Calculated properties

| compound | space group | system | method | remark | result |
|---|---|---|---|---|---|
| GaAlSbAs | R3m | - | r2SCAN | - | cell length a 4.176 Å; c-axis lattice parameter 20.53 Å |
| Pb2ZrTiO6 | I4mm | F substituting for O (site 2 of 3), 1 in 18 | PBEsol | doubtful | net μ_spin per cell 0.483 Bohr magnetons; maximum local spin moment 0.147 Bohr magnetons |